a 4-atom Ta cluster on Co(0001), unreacted with the surface
functional: r²SCAN+rVV10
remark: this method missed its lab check
energy of the heaped or upright form less the flat-lying form: 0.97 eV

rhodium cluster (n = 4) on a bare AlN(10-10) substrate, adsorbed without reacting with the surface
functional: rev-vdW-DF2
remark: the same calculation in r2SCAN+rVV10 missed its lab check; a larger cell may hold a lower, longer shape
energy of the heaped or upright form less the flat-lying form: 0.50 eV

cluster of 6 Nb atoms on a MoS2 monolayer, adsorbed without reacting with the surface
functional: r²SCAN+rVV10
remark: this method missed its lab check
energy of the heaped or upright form less the flat-lying form: -2.44 eV

a 4-atom Fe cluster on Ru(0001), unreacted with the surface
functional: RPBE
remark: the same calculation in r2SCAN+rVV10 missed its lab check; a larger cell may hold a lower, longer shape; its magnetic state differs between methods
energy of the heaped or upright form less the flat-lying form: 1.08 eV

cluster of 3 Ir atoms on a WSe2 monolayer, adsorbed without reacting with the surface
functional: DFT-PBEsol
remark: the same calculation in r2SCAN+rVV10 missed its lab check; the flat form isn't level
energy of the heaped or upright form less the flat-lying form: -0.48 eV

Au6 adsorbed on single-layer 1T-HfS2, adsorbed without reacting with the surface
functional: DFT-PBEsol
remark: the same calculation in r2SCAN+rVV10 missed its lab check; the flat form isn't level
energy of the heaped or upright form less the flat-lying form: -0.11 eV

a 3-atom Al cluster on bare β-Si3N4(0001), unreacted with the surface
functional: rev-vdW-DF2
remark: the same calculation in r2SCAN+rVV10 missed its lab check; the surface is metastable, as it has a lower form
energy of the heaped or upright form less the flat-lying form: 2.55 eV

2-atom Pd cluster supported on α-cristobalite SiO2(101) with a single-silanol density of 4.9 nm⁻², adsorbed without reacting with the surface
functional: rev-vdW-DF2
remark: the same calculation in r2SCAN+rVV10 missed its lab check
energy of the heaped or upright form less the flat-lying form: 0.77 eV

a 5-atom Ag cluster on TiN(111), with a full layer of O in the places of the next N, unreacted with the surface
functional: DFT-PBEsol
remark: the same calculation in r2SCAN+rVV10 missed its lab check; the flat form may be barely stable, or a saddle; an idealized termination; the flat form isn't level
energy of the heaped or upright form less the flat-lying form: -0.71 eV

Ru_5 cluster on the clean m-ZrO2(-111) surface, adsorbed without reacting with the surface
functional: rev-vdW-DF2
remark: the same calculation in r2SCAN+rVV10 missed its lab check
energy of the heaped or upright form less the flat-lying form: -1.21 eV

Co_6 on clean distorted-cubic TaN(100), adsorbed without reacting with the surface
functional: RPBE
remark: the same calculation in r2SCAN+rVV10 missed its lab check; a soft, vacancy-free slab, unlike the real crystal; the flat form isn't level
energy of the heaped or upright form less the flat-lying form: -0.14 eV

Ag cluster with 6 atoms on Ir(111), adsorbed without reacting with the surface
functional: DFT-PBEsol
remark: the same calculation in r2SCAN+rVV10 missed its lab check
energy of the heaped or upright form less the flat-lying form: 0.56 eV

Sn_6 cluster on Si(111):H with each top-layer Si atom bonded to one H, adsorbed without reacting with the surface
functional: r²SCAN+rVV10
remark: this method missed its lab check; the flat form isn't level
energy of the heaped or upright form less the flat-lying form: -1.45 eV

Pt cluster with 5 atoms on Al(111), adsorbed without reacting with the surface
functional: RPBE
remark: the same calculation in r2SCAN+rVV10 missed its lab check; a larger cell may hold a lower, longer shape; rests on an intact structure that is metastable against reacting with the surface
energy of the heaped or upright form less the flat-lying form: 1.53 eV

supported W_4 cluster on bare α-Al2O3(0001), adsorbed without reacting with the surface
functional: r²SCAN+rVV10
remark: this method missed its lab check; the flat form isn't level
energy of the heaped or upright form less the flat-lying form: -0.37 eV

Cu cluster with 3 atoms on Pt(111), adsorbed without reacting with the surface
functional: r²SCAN+rVV10
remark: this method missed its lab check; the program warned about an electronic state
energy of the heaped or upright form less the flat-lying form: 1.54 eV

molybdenum cluster (n = 3) on a bare RuAl(110) substrate, adsorbed without reacting with the surface
functional: RPBE
remark: the same calculation in r2SCAN+rVV10 missed its lab check
energy of the heaped or upright form less the flat-lying form: 2.09 eV

W cluster with 4 atoms on Cu(111), adsorbed without reacting with the surface
functional: r²SCAN+rVV10
remark: this method missed its lab check; rests on an intact structure that is metastable against reacting with the surface
energy of the heaped or upright form less the flat-lying form: 0.85 eV

6-atom Cu cluster on bare hexagonal La2O3(0001), adsorbed without reacting with the surface
functional: rev-vdW-DF2
remark: the same calculation in r2SCAN+rVV10 missed its lab check
energy of the heaped or upright form less the flat-lying form: 0.28 eV

a 3-atom Ir cluster on bare β-Mo2N(001), unreacted with the surface
functional: r²SCAN+rVV10
remark: this method missed its lab check; rests on an intact structure that is metastable against reacting with the surface; the slab's magnetism may be an artefact
energy of the heaped or upright form less the flat-lying form: 0.16 eV

a 6-atom Sn cluster on graphene, unreacted with the surface
functional: rev-vdW-DF2
remark: the same calculation in r2SCAN+rVV10 missed its lab check
energy of the heaped or upright form less the flat-lying form: -1.24 eV

3-atom Ru cluster on single-layer hexagonal BN, adsorbed without reacting with the surface
functional: DFT-PBEsol
remark: the same calculation in r2SCAN+rVV10 missed its lab check
energy of the heaped or upright form less the flat-lying form: -0.77 eV

Cu_4/Si0.5Ge0.5(100)-(2×1) with each surface dimer atom capped by one H, adsorbed without reacting with the surface
functional: HSE06+D3(BJ)//r²SCAN+rVV10
remark: the same calculation in r2SCAN+rVV10 missed its lab check; an atom lies within the surface; rests on an intact structure that is metastable against reacting with the surface; the flat form isn't level
energy of the heaped or upright form less the flat-lying form: 0.18 eV

cluster of 2 Cu atoms on a MoSe2 monolayer, adsorbed without reacting with the surface
functional: DFT-PBEsol
remark: the same calculation in r2SCAN+rVV10 missed its lab check
energy of the heaped or upright form less the flat-lying form: 0.03 eV